orthorhombic BiB3O6, point defect V_B⁰, site 4a at 0.0 0.82 0.08, B-rich / r²SCAN / unrelaxed formation energy: 11.69 eV / change of net moment: 1 μB
fluorite-type NpH2(100) slab, terminated by 2 H over Np and, on the other side, terminated by Np over 2 H / r²SCAN / mean surface energy: 1.54 J/m² / mean tensile surface stress averaged over directions: 1.5 N/m
KV(SO4)2 in C2/m, (100) surface, ending in O over O, from the bulk band edges / r2SCAN+U / ionization energy: 7.33 eV
BeSnAsP in Cc / r²SCAN / calculated band gap: 1.01 eV
NaCaMn2(HPO4)2(PO4) in C2/c, (110) slab, terminated by O over NaMnO, from the bulk band edges / HSE / electron affinity: 0.55 eV
zinc-blende GaSb, Na hopping between interstitial positions, singly positive / r²SCAN / migration barrier (in all three dimensions): 0.94 eV
Zn2VN3 in Cmc21, Li on Zn's site / r2SCAN with HSE06 band edges / transition level above valence band (0/-1): 0.06 eV / transition level below conduction band (0/-1): 2.29 eV
SrHfSi3O9 in P-6c2, point defect V_Sr / r2SCAN with HSE06 band edges (remark: further charges may be stable) / emission width at 300 K (electron capture at charge -1): 0.86 eV
CdxPb1−xTe (x = 0.939) in F-43m, random solid solution / r2SCAN+rVV10 / energy of formation: -0.49 eV/atom
Li2(OH)I in Pnma, interstitial I / r2SCAN with HSE06 band edges / transition level above valence band (+1/0): 1.66 eV / transition level below conduction band (+1/0): 3.79 eV / transition level above valence band (0/-1): 1.97 eV / transition level below conduction band (0/-1): 3.48 eV
Ge0.107Sn0.893S in Pnma, random alloy / r2SCAN+rVV10 / energy of formation: -0.49 eV/atom
BaSr2MgSi2O8 in P-3m1 / r²SCAN / volume: 13.1 Å³/atom